Simulation summary

## SrMn2As2 (P-3m1), (11-20) surface plane, film thickness 4.0 Å
DFT-r2SCAN results
remark: not the ground state
net magnetization: 1.60 μ_B/atom

## CdI2-type MnI2, 2D sheet, 3L
HSEsol results
remark: not the ground state
net magnetization: 1.67 μ_B/atom

## CdCrSe2 (R3m)
WC results
net magnetization: 1.00 μ_B/atom

## NiBr2 (R-3m), 2D sheet, 1 monolayer
rVV10 results
net magnetization: 0.67 μ_B/atom

## V2F3Br3, sheet
DFT-r2SCAN results
net magnetization: 0.50 μ_B/atom

## Li2VAlO4, (100)-cut slab, ca. 10 Å thick, in the ordered crystal's own setting
HSE03 results
net magnetization: 0.25 μ_B/atom

## BaFe2PAs (I4mm), (1 0 0) surface plane, film thickness 3.8 Å
DFT (LDA) results
net magnetization: 0.76 μ_B/atom

## CaCo2P2 (I4/mmm)
DFT-r2SCAN results
net magnetization: 0.26 μ_B/atom

## Ta3HfMn2Sb2 (Pm)
DFT-PBEsol results
net magnetization: 0.35 μ_B/atom

## BaMnAu2 (P4/mmm), (1 1 0) surface plane, film thickness 7.3 Å
DFT-PBEsol results
net magnetization: 1.12 μ_B/atom

## fcc Co, (1 1 1) surface plane, film thickness 10.1 Å
DFT (LDA) results
net magnetization: 1.64 μ_B/atom

## TiVO4 (Pmn2_1)
PBE+U results
net magnetization: 0.17 μ_B/atom